DFT results

FeYGe2 in R-3m, rhombohedral, neutral vacancy on the yttrium sublattice (VY), 32-atom cell
functional: DFT (r2SCAN)
remark: not the ground state
mean outward shift of the defect site's first shell of neighbours: -0.070 Å
largest shift of a host atom: 0.160 Å

InGa4AsSb4 in Cm, neutral Ga vacancy (site 1 of 4), 30-atom cell
functional: DFT (r2SCAN)
mean outward shift of the defect site's first shell of neighbours: -0.297 Å
largest shift of a host atom: 0.405 Å

Mo3NbAs6 in Cm, monoclinic, neutral niobium on the molybdenum site (NbMo) (next to 6 As, 3 Mo and 2 Nb), 30-atom cell
functional: DFT (r2SCAN)
mean outward shift of the defect site's first shell of neighbours: 0.024 Å
largest shift of a host atom: 0.041 Å

VTi3N4 in Cmmm, orthorhombic, neutral vacancy on the vanadium sublattice (v_V), 32-atom cell
functional: DFT (r2SCAN)
mean outward shift of the defect site's first shell of neighbours: 0.070 Å
largest shift of a host atom: 0.121 Å

GaNb5Sb2 in C2/c, monoclinic, neutral vacancy on the antimony sublattice (VSb), 32-atom cell
functional: DFT (r2SCAN)
mean outward shift of the defect site's first shell of neighbours: -0.095 Å
largest shift of a host atom: 0.205 Å

Pt2TiS2Se4 in P-3m1, trigonal, neutral titanium on the platinum site (TiPt), 36-atom cell
functional: r2SCAN+D3(BJ)
mean outward shift of the defect site's first shell of neighbours: 0.070 Å
largest shift of a host atom: 0.092 Å

Zn5CdO6 in C2/m, monoclinic, neutral vacancy on the oxygen sublattice (VO) (next to 6 Zn), 24-atom cell
functional: DFT (r2SCAN)
mean outward shift of the defect site's first shell of neighbours: -0.068 Å
largest shift of a host atom: 0.560 Å

Cd8SSeTe6 in R3m, neutral S-on-Te antisite (site 3 of 6), 48-atom cell
functional: DFT (r2SCAN)
mean outward shift of the defect site's first shell of neighbours: -0.227 Å
largest shift of a host atom: 0.268 Å

Ga4PAs3 in Cm, neutral As-on-Ga antisite (site 1 of 8), 32-atom cell
functional: DFT (r2SCAN)
mean outward shift of the defect site's first shell of neighbours: 0.134 Å
largest shift of a host atom: 0.186 Å

Al7Ag2La2Sr in C2/m, monoclinic, neutral lanthanum on the silver site (LaAg), 36-atom cell
functional: DFT (r2SCAN)
mean outward shift of the defect site's first shell of neighbours: 0.216 Å
largest shift of a host atom: 0.302 Å

TaHf3Se8 in P-3m1, trigonal, neutral vacancy on the selenium sublattice (VSe) (site 1 of 4), 36-atom cell
functional: r2SCAN+D3(BJ)
mean outward shift of the defect site's first shell of neighbours: 0.289 Å
largest shift of a host atom: 0.312 Å

AuCu4 in Immm, neutral Cu vacancy (next to 1 Au and 11 Cu), 35-atom cell
functional: DFT (r2SCAN)
mean outward shift of the defect site's first shell of neighbours: -0.023 Å
largest shift of a host atom: 0.047 Å